Simulation summary

Task: estimate the B3LYP-D4/C-PCM with no outer waters result for [La(C6H4O2)2(H2O)5]⁻(aq) (distorted capped square antiprismatic, singlet, ligand bound by 4 phenolic O; ligand, in any protonation state: catecholate).
Answer: shortest bond length from La to the ligand's phenolic O 2.497 Å, longest bond length from La to the ligand's phenolic O 2.560 Å, min. La–water bond length 2.722 Å and maximum La–O distance to coordinated water 2.836 Å